At the r2SCAN on HSE06 geometries level, the (Y_Hf + Ti_Hf) complex in ferroelectric orthorhombic hafnium oxide (charge 0, spin 1/2, about C1 symmetry, nucleus: O with 3 Hf at 2.05 to 2.15 Å, 2.71 Å from the atom with the most spin) (remark: a lower, rearranged state exists; the electron may be partly the host's own; in a test radical the isotropic part was over 25% off the all-electron value) shows a ¹⁷O A_iso of -8.22 MHz and an electron–nuclear dipolar coupling constant T for ¹⁷O (A∥ = A_iso + 2T) of -7.95 MHz.
At the r2SCAN on HSE06 geometries level, the point defect Rh_Al in alpha-alumina (charge -1, spin 1/2, about C1 symmetry, nucleus: O with 3 Al at 1.78 to 1.93 Å and 1 Rh at 2.21 Å, 2.21 Å from the atom with the most spin) (remark: in a test radical the isotropic part was over 25% off the all-electron value) shows a ¹⁷O A_iso of -85.7 MHz and an electron–nuclear dipolar coupling constant T for ¹⁷O (A∥ = A_iso + 2T) of -16.8 MHz.